r2SCAN meta-GGA gives a (11-20)-oriented surface of Hf2Zr2N3 (R3m) (film thickness 6.4 Å) a WF of 3.43 eV.
DFT (PBE) predicts that Li2PdPt2SN8 (C2/m) has a formation enthalpy of 0.75 eV/atom.
r2SCAN meta-GGA predicts that a (010)-oriented surface of ordered Ga0.5Al0.5P (Pmc2_1) (film thickness 6.7 Å) has an E_vac − E_VBM of 5.74 eV.
PBE+U predicts that the (100) surface of MgTiO3 (C2/m) (19.0 Å film) (remark: doubtful: it includes the strain energy of another functional's geometry) has a specific surface energy of 0.34 J/m2.
DFT (PBEsol) gives a F_O center in Ba2LaTaO6 (R-3) (with 4.17% fluorine) a cell parameter a of 6.130 Å, a c lattice constant of 14.84 Å, a mean distance between the dopant and the closest atom of 2.235 Å and an atomic volume change ΔΩ/Ω0 of 0.425 %.
MACE-MPA-0 (machine-learned potential) gives Ge2SbGaTe5 (P3m1) (remark: doubtful: it includes the strain energy of another functional's geometry) a formation enthalpy of -0.15 eV/atom.
DFT-LDA predicts that a Vac_O⁰ center (site 5 of 5) in coesite (SiO2) (24-atom cell, O-rich growth conditions) (remark: doubtful: it includes the strain energy of another functional's geometry) has a ΔEf of 5.72 eV.
DFT (PBE) predicts that a (110)-oriented surface of YInN2 (P4/mmm) (film thickness 7.2 Å) (remark: doubtful: the k-mesh, or the interpolation on it, may be too coarse) has a DOS(EF) of 0.075 states/eV per atom.
DFT (PBE) gives a C_N center (next to 3 Ga and 1 In) in In3Ga2AlN6 (Cm) (on 1 of 18 sublattice sites) (remark: doubtful: the moment doesn't fit the electron count, so bands are partly filled on this k-mesh) a cell spin magnetic moment of 0.858 Bohr magnetons and a largest on-site spin moment of 0.239 Bohr magnetons.
DFT (PBE) gives ordered Sn0.25Ge0.5Si0.25O2 (Imm2) a computed electronic band gap of 1.64 eV.
DFT (PBEsol) gives Al substituting for Si in GeSiO4 (Cmmm) (1 in 4) a cell parameter a of 6.122 Å, a lattice constant b of 6.136 Å, a c lattice constant of 2.805 Å, an average distance from the dopant site to its 6 nearest neighbors of 1.881 Å and an atomic volume change ΔΩ/Ω0 of 1.856 %.
SCAN predicts that BaCa2NSb (P4/mmm) has a B0 of 44 GPa.
r2SCAN+D3(BJ) predicts that a two-dimensional crystal of monoclinic GeP (thickness of 2 layers) has a cleavage energy Ecl of 0.36 J/m2.
DFT (PBE) predicts that a (11-20)-oriented surface of NiAl7 (P-6m2) (film thickness 7.1 Å) (remark: doubtful) has an electronic density of states near the Fermi level (within about 0.2 eV) of 0.535 states/eV per atom.
HSE06 hybrid DFT predicts that a (001)-oriented surface of Mg2ZnO3 (Immm) (film thickness 13.6 Å) has a computed electronic band gap of 2.87 eV.
DFT (PBE) gives LuScAu2Sn2 (P-4m2) an atomic volume of 23.8 Å3/atom.
DFT (PBEsol) predicts that the (110) surface of VNiSi (F-43m) (3.8 Å film) has a largest on-site spin moment of 0.866 Bohr magnetons.
DFT (PBE) gives ordered Al0.75Ga0.25N (Pm) a θD from the mean sound velocity of 811.1 K.
PBE+D3 predicts that a two-dimensional crystal of BiSbSTe2 (R3m) (number of layers: 1) has a computed minimum direct band gap of 1.196 eV.
DFT (PBE) gives a (11-20)-oriented surface of ordered Mg0.5Zn0.5Se (P3m1) (film thickness 6.1 Å) an electron affinity of 3.40 eV.
HSE06@PBE predicts that a two-dimensional crystal of BiSb3Se4Te2 (Pm) (number of layers: 1) has an electron affinity of 4.42 eV.
r2SCAN+rVV10 predicts that a Vac_Se⁰ center (site 3 of 3) in ordered ZrS0.5Se0.75Te0.75 (P3m1) (supercell of 48 atoms) has an avg. 1NN radial relaxation around the defect (+ outward, − inward) of 0.292 Å and a largest displacement magnitude among host-lattice atoms of 0.700 Å.
PW91 predicts that the (11-20) surface of Ni2Ge (P63/mmc) (6.0 Å film) has a WF of 4.71 eV.
DFT (PBEsol) predicts that a (10-10)-oriented surface of wurtzite MgTe (film thickness 11.9 Å) has a mean nearest-neighbour (NN) spacing of 2.740 Å, a geometric slab thickness excluding atomic radii of 9.757 Å and a smallest interatomic separation of 2.669 Å.